With r2SCAN, we obtain for Er2O2Se (P-3m1) a shear modulus G of 73 GPa and a Young's modulus of elasticity of 184 GPa.